HSE06 on r2SCAN geometries run on reconstruction of clean monoclinic HfO2(001) in which 2 Cl were then put in place of O at 5.7 per nm², recoil ejection of HfCl2 from the surface, outward-normal kick to the whole HfCl2 group, 1 Hf-O and 2 Hf-Cl bonds to the surface, Hf 1.98 Å below the highest atom, 1.06 nm² cell, 0 K (remark: not checked against measurements; may be of another electronic state than r2SCAN's) finished: unrelaxed removal energy of neutral HfCl2 (all atoms fixed) = 11.58 eV